DFT results

With PBEsol at r2SCAN's lattice, we obtain for the Li_Ga-Mg_Ga complex in GaN (gallium nitride) (charge -1, C1 but nearly Cs symmetry, local vibrational mode: the highest of 5, mostly of atoms other than the defect's Li, in a phonon gap) (remark: its lab check passed, but had no case like this) an ω_harm of 461 cm⁻¹.

With rev-vdW-DF2, we obtain for the band of the twist of CH2 bonded to two C (mixed with the rock of CH2 bonded to C and N; the lower in wavenumber of 2 such; one mode per cell) at the reacting site after the step O-H* + SiMe3(NC4H8) → O-SiMe2(NC4H8)* + CH4 on OH-terminated α-cristobalite SiO₂(101) with 4.9 single Si-OH groups per nm² (1.6 nm² surface cell) (remark: such values missed their lab check in r2SCAN+rVV10; the product may have lower forms) a harmonic vibrational wavenumber ν̃ of 1181 cm⁻¹.

With PBEsol, we obtain for the band of the C-H stretch of CH2 bonded to C and Ga (mixed with the C-H stretch of CH3 bonded to C; the higher in wavenumber of 2 such; one mode per cell) at the reacting site after the step O-H* + GaEt3 → O-GaEt2* + C2H6 on hydroxylated (-111) surface of monoclinic HfO₂ with 2.3 terminal OH/nm² and 2.3 bridging OH/nm² (1.3 nm² surface cell) (remark: such values missed their lab check in r2SCAN+rVV10; the product may have lower forms) a harmonic vibrational wavenumber ν̃ of 2962 cm⁻¹.

With HSE06, we obtain for the Nb_Mo-O_S complex in 2H-molybdenum disulfide (2H polytype, at the measured lattice, charge -1, Cs symmetry, local vibrational mode: the 3rd highest of 4) (remark: may lie within the host's longitudinal optical band) an ω_harm of 493 cm⁻¹.